Computed values

polar Pca2₁ orthorhombic ZrO2 (in-plane cell vectors of the polar phase's (001) plane scaled by 0% biaxial strain, own orientation of lowest energy) was studied in r²SCAN+rVV10, where its average Bader charge per Zr atom equals 2.69 e and its average Bader charge per O atom equals -1.35 e.